Calculated properties

At the r2SCAN level, substitutional Si on the Hf site adjacent to an interstitial F atom in monoclinic hafnium dioxide (P21/c) (remark: Si_Hf–F_i(+2) can rearrange into a lower defect; Si_Hf–F_i can rearrange into a lower defect; the host may rearrange around Si_Hf–F_i(+2); F_i(+1) can rearrange into a lower defect; F_i can rearrange into a lower defect) shows a binding energy (positive if they attract) (Si_Hf(+1) + F_i(+1) → Si_Hf–F_i(+2)) of 0.27 eV.